According to r2SCAN+D3(BJ), RbBS₃(001) (P2₁/c) (t_film = 5.6 Å) has an electron affinity of 2.48 eV. According to DFT (r2SCAN), CdZnS₂ (I-42d) has a formation energy of -0.88 eV per atom.